CCSD(T)//ωB97X-D3(BJ) run on gaseous PhCN, name: benzonitrile finished: vertical ionization energy = 9.91 eV, adiabatic ionization energy = 9.71 eV, adiabatic electron affinity EA_ad = 0.03 eV
r2SCAN-D4//ωB97X-D3(BJ) run on gaseous MoClBr4, name: tetrabromochloromolybdenum (remark: not checked against measurements) finished: vertical ionization energy = 8.56 eV, vertical electron affinity (VEA) = 3.18 eV, adiabatic electron affinity EA_ad = 3.96 eV, vertical electron detachment energy of the anion = 3.85 eV
PBE0-D3(BJ)//ωB97X-D3(BJ) run on gaseous WF5(NHtBu), name: (tert-butylamido)pentafluorotungsten (remark: not checked against measurements) finished: vertical ionization energy = 10.19 eV, vertical electron affinity (VEA) = 2.11 eV, adiabatic electron affinity EA_ad = 2.52 eV, vertical electron detachment energy of the anion = 3.03 eV
B2GP-PLYP-D3(BJ)//ωB97X-D3(BJ) run on gaseous SiH(OMe)2, name: hydridodimethoxosilicon (remark: not checked against measurements) finished: vertical ionization energy = 7.64 eV, adiabatic ionization energy = 6.26 eV, vertical electron affinity (VEA) = 0.30 eV, adiabatic electron affinity EA_ad = 1.15 eV, vertical electron detachment energy of the anion = 1.90 eV
CCSD(T)//ωB97X-D3(BJ) run on gaseous SCl, name: sulfur monochloride (remark: not checked against measurements) finished: vertical ionization energy = 9.68 eV, vertical electron affinity (VEA) = 2.31 eV, vertical electron detachment energy of the anion = 2.59 eV
CCSD(T)//ωB97X-D3(BJ) run on gaseous C2H4, name: ethylene finished: vertical ionization energy = 10.75 eV, adiabatic ionization energy = 10.47 eV
r2SCAN-D4//ωB97X-D3(BJ) run on gaseous MoCpF, name: (cyclopentadienyl)fluoromolybdenum (remark: not checked against measurements) finished: vertical ionization energy = 6.69 eV, adiabatic ionization energy = 6.55 eV, vertical electron affinity (VEA) = 0.37 eV, adiabatic electron affinity EA_ad = 0.43 eV, vertical electron detachment energy of the anion = 0.44 eV
PBE0-D3(BJ)//ωB97X-D3(BJ) run on gaseous SiBrI3, name: bromotriiodosilane finished: vertical ionization energy = 9.11 eV